First-principles data

Within GGA-PBE, the (100) surface of Ga5As3Sb2 [C2] (4.7 Å film) is found to have a surface energy per unit area of 0.76 J/m².

the (112̄0) Ti surface [P6/mmm, no. 191] (4.5 Å film) was studied in MEAM (force field), where its surface energy per unit area equals 2.03 J/m². In experiments on Ti (phase not stated), the mean surface energy is 1.7 J/m² (high temperature, printed temperature unit doubtful).

the (101̄1) Ba₂P surface [R3̄m, no. 166] (3.9 Å film) was studied in WC (remark: doubtful: it includes the strain energy of another functional's geometry), where its surface energy per unit area equals 0.42 J/m².

The (001) surface of BiAsO4 [I41/a] (5.9 Å film) was studied in GGA-PBE, where its surface energy per unit area equals 0.41 J/m².

Within r²SCAN, the (101̄0) wurtzite GaN surface [P6₃mc, no. 186] (5.6 Å film) (remark: doubtful: it includes the strain energy of another functional's geometry) is found to have a surface energy per unit area of 1.64 J/m².

the (110) zinc-blende TaC surface (6.8 Å film) was studied in r²SCAN, where its surface energy per unit area equals 2.33 J/m². In the lab, TaC (phase not stated) shows a mean surface energy of 1.29 J/m² (1373 K).

the (111) L12 TaCo₃ surface [Pm3̄m, no. 221] (6.3 Å film) was studied in PET-MAD-S 1.6 (machine-learned potential), where its surface energy per unit area equals 3.12 J/m².

The (100) surface of PtPdGeSi [Pmn21] (7.1 Å film) was studied in r²SCAN (remark: doubtful: it includes the strain energy of another functional's geometry), where its surface energy per unit area equals 1.40 J/m².

Within GGA-PBEsol, the (010) FeCoNi surface [Imm2, no. 44] (7.0 Å film) is found to have a surface energy per unit area of 2.79 J/m².

the (010) ordered Sn₀.₅Ge₀.₅O₂ surface [P2₁/c, no. 14] (4.7 Å film) was studied in MACE-MPA-0 (machine-learned potential), where its surface energy per unit area equals 0.91 J/m².

Within PET-OMat-S (machine-learned potential), the (100) Ga₂AlNP₂ surface [Imm2, no. 44] (5.4 Å film) is found to have a surface energy per unit area of 0.92 J/m².

Within LDA, the (100) In₂GaN₃ surface [Cmc2₁, no. 36] (5.2 Å film) (remark: doubtful: it includes the strain energy of another functional's geometry) is found to have a surface energy per unit area of 1.80 J/m².

the (100) orthorhombic ZnSiN₂ surface (13.2 Å film) was studied in PBE+D3(BJ) (remark: doubtful: it includes the strain energy of another functional's geometry), where its surface energy per unit area equals 2.48 J/m².

Within rev-vdW-DF2, the (100) surface of TaNbN2 [Imm2] (7.3 Å film) (remark: doubtful: it includes the strain energy of another functional's geometry) is found to have a surface energy per unit area of 3.41 J/m².

the (110) NbO surface [Pm3̄m, no. 221] (10.9 Å film) was studied in GGA-PBEsol, where its surface energy per unit area equals 2.40 J/m².

the (100) Sc₃CoC₄ surface [Immm, no. 71] (5.1 Å film) was studied in r²SCAN, where its surface energy per unit area equals 2.47 J/m².

the (112̄0) layered LiTiO₂ surface [R3̄m, no. 166] (4.3 Å film) was studied in GGA-PBEsol, where its surface energy per unit area equals 1.72 J/m².

Within r²SCAN, the (100) TaSiAs surface [P4/nmm, no. 129] (5.2 Å film) is found to have a surface energy per unit area of 2.13 J/m².

Within MACE-MPA-0 (machine-learned potential), the (110) FeCoB surface [Fmmm, no. 69] (7.1 Å film) is found to have a surface energy per unit area of 2.74 J/m².

the (010) ScTiN₂ surface [Pmmn, no. 59] (4.4 Å film) was studied in GGA-PBE, where its surface energy per unit area equals 1.26 J/m².

Within PBEsol+D3, the (110) face of orthorhombic tridymite (SiO₂) [C222₁, no. 20] (4.4 Å film) (remark: doubtful: it includes the strain energy of another functional's geometry) is found to have a surface energy per unit area of 0.61 J/m². Measurements on SiO2 (amorphous) find a mean surface energy of 0.259 J/m² (296 K, surface in air, HF solution calorimetry).

the (112̄0) ordered In₀.₂Al₀.₈P₀.₆As₀.₄ surface [R3m, no. 160] (4.0 Å film) was studied in LAK (remark: doubtful: it includes the strain energy of another functional's geometry), where its surface energy per unit area equals 0.70 J/m².

The (001) surface of Sr2CuO4 [I4/mmm] (6.2 Å film) was studied in PBE+D3(BJ) (remark: doubtful: it includes the strain energy of another functional's geometry), where its surface energy per unit area equals 0.78 J/m².

the (100) TiSiO₄ surface [Cmmm, no. 65] (6.2 Å film) was studied in GGA-PBEsol, where its surface energy per unit area equals 0.58 J/m².